Computed values

Formula; Symmetry; Functional; Calculated absorption threshold measured from the band-gap energy [eV]; Direct absorption onset at α = 10 μm⁻¹ [eV]; Linear absorption coefficient (direct transitions, 589 nm) [per μm]; Photovoltaic efficiency limit of a 0.5 μm film from direct optical transitions [%]
LaZnBiO; P4/nmm; r²SCAN shifted to the HSE06 gap; 1.30; 2.04; 11; 5.1
RbHgClF₂; P4/mmm, tetragonal; r²SCAN shifted to the HSE06 gap; 2.13; 4.49; 0.00; 0.1